At the r2SCAN on HSE06 geometries level, the point defect Ag_i in monoclinic HfO2 (charge 0, spin 1/2, about C1 symmetry, nucleus: O with 3 Hf at 2.15 to 2.16 Å and 1 Ag at 2.18 Å, 2.18 Å from the atom with the most spin) (remark: this charge is never the stable one) shows a spin density integrated over the atom's Voronoi cell of 0.081 electrons.